Simulation summary

Calculations on PbSnO3 in R-3c (at 6 GPa) with PET-OMAD-S (machine-learned potential) yield an enthalpy relative to the Fd3̄m phase of -143.9 meV atom⁻¹.